{"formula": "Hf2GeSiO8", "sg": "#82", "case": "neutral point defect V_O (next to 1 Si), 24 atoms per supercell, pure elements as reference", "xc": "GGA-PBEsol", "remark": "doubtful: it includes the strain energy of another functional's geometry", "energy of formation [eV]": 6.0}
{"formula": "NbSiC2", "sg": "P63mc", "case": "neutral Si vacancy, 32-atom cell, from the pure elements", "xc": "GGA-PBEsol", "remark": "doubtful: it includes the strain energy of another functional's geometry", "energy of formation [eV]": 4.6}
{"formula": "cubic strontium titanium oxide", "sg": "#221", "case": "neutral point defect V_Sr, 40 atoms per supercell, pure elements as reference", "xc": "GGA-PBE", "energy of formation [eV]": 8.3}
{"formula": "pilsenite (Bi4Te3)", "case": "neutral point defect V_Te (3-fold site), supercell size: 28 atoms, chemical potential limit: Te-rich", "xc": "MACE-MPA-0+D3(BJ) (machine-learned potential)", "energy of formation [eV]": 1.6}
{"formula": "rock-salt scandium(III) nitride", "sg": "#225", "case": "neutral point defect O_i, supercell size: 32 atoms, chemical potential limit: N-rich", "xc": "MACE-MPA-0 (machine-learned potential)", "energy of formation [eV]": 1.1}
{"formula": "Ge3Si3C2", "sg": "#156", "case": "neutral point defect Si_Ge (next to 1 Ge and 3 Si), 32 atoms per supercell, pure elements as reference", "xc": "r²SCAN", "energy of formation [eV]": -0.2}
{"formula": "TiPtSe4", "sg": "P-3m1", "case": "neutral Se vacancy (next to 3 Ti), 24-atom cell, from the pure elements", "xc": "GGA-PBEsol", "remark": "doubtful: it includes the strain energy of another functional's geometry", "energy of formation [eV]": 2.7}
{"formula": "NbWS2Se2", "sg": "#156", "case": "neutral point defect V_Se (next to 3 W), 24 atoms per supercell, pure elements as reference", "xc": "GGA-PBEsol", "remark": "doubtful: it includes the strain energy of another functional's geometry", "energy of formation [eV]": 3.3}
{"formula": "B1 lead monotelluride", "case": "neutral point defect V_Pb, supercell size: 32 atoms, chemical potential limit: Te-rich", "xc": "GGA-PBE", "energy of formation [eV]": 1.4}
{"formula": "ZrSe3", "sg": "P21/m", "case": "neutral Se interstitial, 32-atom cell, Zr-rich", "xc": "SevenNet-0 (machine-learned potential)", "remark": "doubtful: it includes the strain energy of another functional's geometry", "energy of formation [eV]": 2.8}
{"formula": "Cd4Hg2SSe5", "sg": "#8", "case": "neutral point defect S_i, 36 atoms per supercell, pure elements as reference", "xc": "GGA-PBE", "energy of formation [eV]": 1.3}
{"formula": "SnSiO4", "sg": "Cmmm", "case": "neutral Si vacancy, under +1.5% of biaxial strain in the (001) plane ({001} on the underlying tetragonal axes), 24-atom cell, from the pure elements", "xc": "SevenNet-0+D3(BJ) (machine-learned potential)", "energy of formation [eV]": 13.4}